Calculated properties

We ran PBEsol on SiGe in R-3m and found that its lowest optical phonon at the zone centre (negative if imaginary) is 80.41 cm⁻¹.
We ran PET-OMAD-S (machine-learned potential) on tetragonal Y₂Sc₂AlN₅ in I4/mmm and found that its lowest optical phonon at the zone centre (negative if imaginary) is -225.7 cm⁻¹.